First-principles data

a-In–Ga–Zn–O with cation ratio In:Ga:Zn = 1:2:1, Ga atom (bonded to 4 O; 2.46 Å from the defect) at an O vacancy (charge +2; the missing O was bonded to 3 Ga; nearest metals Ga at 2.5 Å, Ga at 2.6 Å, Ga at 2.8 Å, Zn at 3.5 Å and Ga at 3.6 Å) by r2SCAN (remark: not checked against measurements; a learned potential made the glass; includes a lasting rearrangement of the glass; without the cell's charged background, about 0.2 eV higher per unit of positive charge; with the core hole its sign may differ) → initial-state Ga 1s binding-energy shift (relative to its element's mean in the defect-free film) 0.44 eV, initial-state Ga 1s binding-energy shift (relative to the same atom without the defect) 0.07 eV
amorphous InGaZnO4 (a-InGaZnO4), Ga atom (bonded to 5 O; 3.85 Å from the defect) at interstitial H (charge -1; as H on metal; nearest metals Zn at 1.7 Å, Ga at 1.9 Å, In at 3.0 Å, In at 3.3 Å and Zn at 3.4 Å) by r2SCAN (remark: not checked against measurements; a learned potential made the glass; usually not the lowest form at this charge; without the cell's charged background, about 0.2 eV higher per unit of positive charge; with the core hole its sign may differ) → initial-state Ga 1s binding-energy shift (relative to its element's mean in the defect-free film) 0.04 eV, initial-state Ga 1s binding-energy shift (relative to the same atom without the defect) -0.04 eV